{"compound": "bare Mo(110) surface", "system": "surface Mo atom (bonded to 10 Mo, and to O, C and Cu of the adsorbate; level with the adsorbate-free surface's top heavy atom) beside the adsorbed product of the step Cu(acac)2 → Cu(acac)* + acac*, adsorption density 0.89 nm⁻²", "method": "RPBE ΔSCF on r²SCAN+rVV10 geometries", "remark": "its lab check passed, but had no case like this; the product may have lower forms", "BE(Mo 3d5/2) relative to the Fermi edge with single-line experimental calibration [eV]": 227.94, "XPS chemical shift of Mo 3d5/2 from the substrate component [eV]": 0.04}